Task: estimate the PBEsol result for CdHg4STe4(010) surface (Imm2, No. 44) (11.3 Å film).
Answer: surface energy γ 0.21 J m⁻²